Simulation summary

Compound  Symmetry  Case  Theory  Remark  Result
amorphous In-Ga-Zn oxide (In:Ga:Zn = 10:1:1)  -  O atom (neighbours In at 2.07 Å (which has 5 O), In at 2.10 Å (6 O), In at 2.16 Å (6 O)), defect-free, quenched sample 2, 1 eV broadening, energy scale calibrated to ZnO's measured peak  LAK with a full core hole on r2SCAN geometries  not checked against measurements; a learned potential made the glass  O K-edge σ_abs at peak 1 of 3 0.98 Mb; O K-edge XAS peak cross-section (peak 2 of 3) 0.78 Mb; maximum cross-section of the 3rd of 3 peaks in the O K-edge absorption spectrum 0.60 Mb
gaseous MoCl3  -  name: molybdenum trichloride  PBE0-D3(BJ)//ωB97X-D3(BJ)  not checked against measurements  first vertical ionization energy 9.18 eV; adiabatic ionization energy (AIE) 8.98 eV; vertical electron affinity (VEA) 1.74 eV; adiabatic electron affinity (AEA) 2.40 eV; anion VDE 3.07 eV
CH₂CO on the (211) surface of rhodium  -  -  detailed balance with unit sticking on rev-vdW-DF2  this method missed its lab check on binding energies  log10 of the rate constant for desorption in s⁻¹ at 200 °C -3.7; log10 of the rate constant for desorption in s⁻¹ at 300 °C 0.1; log10 of the rate constant for desorption in s⁻¹ at 400 °C 2.8
a-Ta₂O₅ with a surface OH coverage of 4.7 per nm²  -  reaction [C4H9S]* + MoO2Cl2 → Cl* + [C4H9S]MoO2Cl at a full inhibitor layer of butanethiol (bound by BuSH + OH* → C4H9S* + H2O; 3.1 per nm²), 1.27 nm² slab cell, gas phase at 10 Pa  transition-state theory on r2SCAN+rVV10  not checked against measurements; an unconfirmed saddle; one patch of a glass that a learned potential made; the slab has a lower form; with estimated vibrations  k_B T² d ln k/dT for the reaction from the adsorbed state at 400 °C 0.55 eV; log10 of the frequency factor for reaction of the adsorbed molecule in s⁻¹ at 400 °C 13.2; log10 of the rate constant from the adsorbed state in s⁻¹ at 400 °C 9.1; lg(k_rev/s⁻¹), T = 400 °C 7.7; decadic logarithm of the reaction probability per incident molecule at 400 °C -2.5
indium mononitride (InN)  P6₃mc  threading screw dislocation (TSD), Burgers vector [0001], line along [0001], core structure: double 6 ring, with its middle columns unbonded, dipole array with cores 21 Å apart  r²SCAN  the same calculation in HSE06 missed its lab check; the cell has little or no gap, so it may not be converged; bands overlap or are partly filled  energy of the highest occupied state above the bulk valence band maximum, for a bulk band gap of 0.08 eV 0.72 eV; lowest unoccupied level relative to the bulk VBM (bulk band gap 0.08 eV) 0.76 eV
pair of neutral Ru and I atoms in vacuum  -  collision treated classically, repulsive wall only, lowest state found, as a function of relative translational energy  scalar-relativistic r2SCAN  not checked against measurements  diffusion cross section at 100 eV 5.44 Å²; diffusion cross section at 300 eV 3.53 Å²; diffusion cross section at 1000 eV 1.96 Å²; diffusion cross section at 3000 eV 1.07 Å²
monoclinic ZrO2  P21/c  vacancy of O next to a vacancy of O, charge -1, spin 1/2, on the O site with 4 Zr at a mean 2.21 Å and the O site with 4 Zr at a mean 2.21 Å, about Ci symmetry, nucleus: Zr with 5 O at 2.06 to 2.26 Å, with the most spin, mean of 2 alike  HSE  hardly checked against measurements for such a metal; the orbital term is left out, and may be large; the isotropic part lacks core polarization  anisotropic component (A∥ − A_iso)/2 of the ⁹¹Zr hyperfine tensor 7.71 MHz
gaseous Al(tBu)Cl2  -  name: (tert-butyl)dichloroaluminium  r2SCAN-D4//ωB97X-D3(BJ)  this method's mean absolute error is over its lab check's limit  first vertical ionization energy 9.22 eV
Ag substituting for S in free-standing monolayer 2H-WS₂  -  -  HSE  such sites, shapes and spins missed their lab check  total spin magnetization for charge state -1 2 μ_B; nearest-neighbor Ag–W distance in charge state -1 2.84 angstrom; Ag Bader charge, charge state -1 0.13 e
amorphous InGaZnO₄ generated with a cooling rate of 270 K/ps  -  O atom (bonded to 1 Ga and 2 Zn; 2.60 Å from the defect) at interstitial H (charge -1; as H on metal; nearest metals Zn at 1.6 Å, In at 1.8 Å, Ga at 2.5 Å, Zn at 3.0 Å and In at 3.2 Å)  r²SCAN  not checked against measurements; a learned potential made the glass; usually not the lowest form at this charge; without the cell's charged background, about 0.2 eV higher per unit of positive charge; with the core hole its sign may differ  initial-state chemical shift of the O 1s binding energy from its mean in the defect-free film -0.34 eV; initial-state ΔBE(O 1s) vs. the same atom without the defect -0.15 eV
hydroxylated monoclinic HfO2(-111), with 2.3 terminal OH and 2.3 bridging OH per nm²  -  band of the bend of OH bonded to two Hf (the 2nd highest in wavenumber of 4 such; one mode per cell) at the reacting site after the step O-H* + WF6 → O-WF5* + HF, 1.3 nm² cell  GGA-PBEsol  not checked against measurements; the product may have lower forms  IR band intensity per simulation cell (electric field along the surface normal) 1.1 km/mol
gas-phase elimination of an atomic chlorine anion from RhFCl⁻ to leave RhF  -  -  ωB97M-V//ωB97X-D3(BJ)  not checked against measurements  dissociation energy at 0 K 2.78 eV
amorphous phase of In-Ga-Zn-O with 1:3:6 cation stoichiometry  -  Zn atom (bonded to 4 O and 1 H; to 5 O without the defect; 2.20 Å from the defect) at an O vacancy holding one H (charge -1; as H on metal; the missing O was bonded to 2 Ga and 2 Zn; nearest metals Ga at 1.8 Å, Ga at 2.2 Å, Zn at 2.4 Å, Zn at 2.6 Å and Zn at 2.9 Å)  r²SCAN  not checked against measurements; a learned potential made the glass; metals trap two of the electrons, and in HSE06 such forms are almost never as stable as charge +1; without the cell's charged background, about 0.2 eV higher per unit of positive charge; with the core hole its sign may differ  initial-state chemical shift of the Zn 1s binding energy from its mean in the defect-free film 0.63 eV; initial-state ΔBE(Zn 1s) vs. the same atom without the defect 0.36 eV
dissociation of CH₃CH₂CH₂* into CH₃CH₂CH* and H* on the Si-terminated TiSi(210) surface (lattice parameters b < c < a)  -  -  rev-vdW-DF2  this method missed its lab check; the barrier may be too low, as DFT didn't follow the whole path  forward activation barrier from the adsorbed reactant 0.68 eV
W in place of one Ir atom 4.4 Å below the Ir(111) surface  -  -  RPBE on rescaled rev-vdW-DF2 geometries  the same calculation in rev-vdW-DF2 missed its lab check on pure metals  W_Ir defect formation energy with chemical potentials from solid W and solid Ir -1.25 eV
gas-phase reaction Os(CO)4 → Os(CO)3 + CO  -  -  a collision-limit estimate on PBE0-D3(BJ)  not checked against measurements  upper bound on log10(k∞/s⁻¹) at 200 °C -4.3; upper bound on log10(k∞/s⁻¹) at 300 °C -0.3; upper bound on log10(k∞/s⁻¹) at 400 °C 2.5
initially bare bixbyite In2O3(111), after replacing 3.4 O per nm² by 2 Br each  -  1.78 nm² cell  HSE06//r2SCAN+rVV10  a rebuilt layer, which a real surface needn't reach  E_vac(modified) − E_vac(unmodified), each relative to the potential deep in the slab 1.18 eV
2H-MoS2  P63/mmc  C on S's site next to Ti on Mo's site, 2H polytype, at the measured lattice, charge -1, Cs symmetry, local vibrational mode: the 2nd highest of 3  HSE  -  harmonic frequency 631 cm⁻¹
ScNiGe  Pnma  r2SCAN-optimized geometry with lattice parameters b < a < c  LAK + Boltzmann transport with a constant mean free path  the same calculation in r2SCAN missed its lab check; so anisotropic that a polycrystal's value can lie far from the mean  apparent carrier density 1/(e·abs(⟨R_H⟩)) at 295 K 2.19 ×10²² cm⁻³; μ_H/λ at 295 K (mean free path λ in nm) 1.69 cm²/Vs
o-HfO₂ (Pca21) with Ce on 12.5% of cation sites in a clustered arrangement  -  Pbcm-mediated uniform switching, O displaced through the metal planes, Hf₂₈Ce₄O₆₄ supercell, no external stress  r2SCAN+rVV10  -  volume per cation at the transition state 33.26 Å^3; calculated bandgap (at the transition state) 2.2 eV
SiHCl₃(ads) → SiCl₃(ads) + H(ads) on MoSi₂(112) (tetragonal, Si termination, O precoverage 12.1 nm⁻²)  -  slab cell with a surface area of 1.24 nm²  optB88-vdW//rev-vdW-DF2  not checked against measurements; the surface itself rearranges; the layer rearranges into a lower form than its reference; the layer has a lower arrangement that the search missed; may include a further rebuilding of the surface  surface reaction energy ΔE, each adsorbate in its own cell -0.28 eV
hydroxylated α-Al₂O₃(0001) with 15.3 bridging OH/nm²  -  reaction O-H* + ZrCp(NMe2)3 → O-Zr(C5H5)(NMe2)2* + HNMe2 (first ligand exchange), in-plane supercell area 1.37 nm²  transition-state theory on rev-vdW-DF2//r2SCAN+rVV10  r2SCAN+rVV10 missed its lab check on barriers  log10 k_ads→TS (k in s⁻¹) at 100 °C -0.4; log10 k_ads→TS (k in s⁻¹) at 200 °C 2.4; log10 k_ads→TS (k in s⁻¹) at 300 °C 4.3; log10 k_ads→TS (k in s⁻¹) at 400 °C 5.6
uncovered (110) face of molybdenum  -  Cl atom (in Cl2Mo; bonded to Mo, and to Mo of the surface) of the adsorbed product of the step MoCl3* → MoCl2* + Cl* (earlier: MoCl5 dissociates at its bond to Cl, then the fragment gives Cl to the face), surface coverage 0.89 nm⁻²  RPBE ΔSCF on r2SCAN+rVV10 geometries  its lab check passed, but had no case like this; the product may have lower forms  Cl 2p3/2 binding energy (referenced to the Fermi level, calibrated to one measured line) 198.88 eV
an isolated pair of neutral Cl and Sr atoms  -  lowest electronic state found  scalar-relativistic r2SCAN  -  splitting between the two lowest-energy electron configurations found (R = 1 Å) 0.91 eV; splitting between the two lowest-energy electron configurations found (R = 1.1 Å) 0.57 eV; splitting between the two lowest-energy electron configurations found (R = 1.2 Å) 0.19 eV; splitting between the two lowest-energy electron configurations found (R = 1.3 Å) 0.28 eV
B1 magnesium monoxide  -  point defect Os_Mg, most stable configuration of each charge state  HSE  not checked against measurements  ε(+/0) − E_v 3.54 eV; rate of change with pressure of E_T − E_V for the (+1/0) level -3 meV/GPa; pressure dependence of the (+1/0) level depth below E_C, d(E_C − E_T)/dP 67 meV/GPa
interstitial oxygen just below the copper (100) surface  -  1.7 O/nm², most stable site at depth ≤ 2.15 Å  rev-vdW-DF2  -  lowest of three vibrational eigenfrequencies with only the O atom free to move 283 cm⁻¹; O vibrational frequency (second highest of three modes, frozen lattice) 413 cm⁻¹; highest of the three O normal-mode frequencies in a rigid host 416 cm⁻¹
vanadium disilicide (VSi₂)  P6₂22  point defect Hᵢ, most favorable position, H surrounded by 2 V and 2 Si atoms  r²SCAN  -  d_min(H-V) 1.76 angstrom; d_min(H-Si) 1.79 angstrom; shortest distance from H to any Si site of the undistorted host lattice 1.64 angstrom
clean Ru(0001) single-crystal surface  -  ordered monolayer of the thiol C12H26S (R-SH → RS* + ½ H2, R = dodecyl), 1-molecule cell, 5.29 molecules/nm²  rev-vdW-DF2  -  tail gauche bond count 0 per cell; average number of molecule–surface bonds 3 per molecule; mean d(S_mol–Ru_surf) 2.34 angstrom
single Mn adatom on free-standing graphene containing a reconstructed V2(555-777) divacancy  -  -  r2SCAN+rVV10  not checked against measurements; a lower path may be missing; assumes that the spin changes freely  ΔE‡ for passage through the sheet, relative to the landing site 3.21 eV
the coincidence interface of Mo(110) with Al-terminated α-Al2O3(0001)  -  matched at 11:4 surface cells, rotated by 7.1°, Al2O3 strained by 2.4% and -3.9%  r²SCAN  this method missed its lab check; an idealized interface; the partner is strained, as a thick film wouldn't be  work of adhesion per unit area 1.47 J m-2; work of separation, with each side retaining its own interfacial atoms 2.12 J m-2
180° domain boundary on (101̄0) in wurtzite ZnO  -  IDB* model of the zigzag inversion domain boundary, ε_11 = ε_22 = -2% (3 = polar axis)  GGA-PBEsol  not checked against measurements  domain wall energy per unit area 183.3 mJ/m²; domain-wall migration barrier per unit area 302.6 mJ/m²; polarization change across the domain wall 188.1 μC/cm²
Br-transfer step from adsorbed W(CH₃)Br to the W(110) surface, W(CH₃)Br* → W(CH₃)* + Br*  -  -  harmonic transition-state theory on RPBE//rev-vdW-DF2  -  log₁₀ of the forward rate constant k_f (s⁻¹) at 200 °C 6.6; log₁₀ of the forward rate constant k_f (s⁻¹) at 300 °C 7.7; log₁₀ of the forward rate constant k_f (s⁻¹) at 400 °C 8.4; log10 of the reverse rate constant in s⁻¹ at 300 °C, per site at unit coverages 7.5